DFT results

At the DFT-r2SCAN level, the (0001) surface plane of FeGa15Si16O48 (P31m) shows a surface energy of 1.11 J/m2.
According to DFT-r2SCAN, the (110) surface of ZnInAlO4 (Cmcm) has a surface energy of 1.16 J/m2.
According to DFT-r2SCAN, the (0001) surface plane of Ba3Ga4O9 (R-3m) (remark: perhaps lowered by a distortion) has a surface energy of 1.05 J/m2.
According to DFT-r2SCAN, the (2 2 1) surface plane of Pt2Cu13 (P-1) has a surface energy of 1.56 J/m2.
At the r2SCAN+rVV10 level, the (10-10) surface plane of LiSnBr3 (R3c) shows a surface energy of 0.26 J/m2.
According to DFT-r2SCAN, the (3 1 -1) surface plane of Sr3Al2O6 (C2/c) (remark: perhaps lowered by a distortion) has a surface energy of 0.99 J/m2.
At the r2SCAN+U level, the (112) surface of Cu5O2(AsO4)2 (P-1) (remark: may be polar) shows a surface energy of 0.57 J/m2.
At the DFT-r2SCAN level, the (10-12) surface plane of Zn2Zr3O8 (P63mc) shows a surface energy of 1.18 J/m2.
At the r2SCAN+rVV10 level, the (0 0 1) surface plane of YSc2O4 (Cmmm) shows a surface energy of 0.59 J/m2.
According to DFT-r2SCAN, the (1 1 1) surface plane of La3MgO (Pm-3m) has a surface energy of 0.94 J/m2.
At the r2SCAN+rVV10 level, the (1 0 2) surface plane of LiGaSe2 (I-42d) shows a surface energy of 0.60 J/m2.
According to DFT-r2SCAN, the (2 -1 0) surface plane of NbWO5 (P-1) has a surface energy of 0.98 J/m2.